First-principles data

DFT (r2SCAN) gives orthorhombic Au1 Cu3 La3 [Imm2, orthorhombic] a number of electrons in occupied 5d states per Au atom of 9.6 and an occupied Au 5d band centre relative to EF of -5.23 eV.
DFT (r2SCAN) predicts that tetragonal Cu4 Ni1 S4 [I-42m, tetragonal] has a number of electrons in occupied 3d states per Cu atom of 9.6, an occupied Cu 3d band centre relative to EF of -2.70 eV, a number of electrons in occupied 3d states per Ni atom of 8.7, an occupied Ni 3d band centre relative to EF of -2.24 eV, a number of electrons in occupied 3p states per S atom of 4.9 and an occupied S 3p band centre relative to EF of -4.27 eV.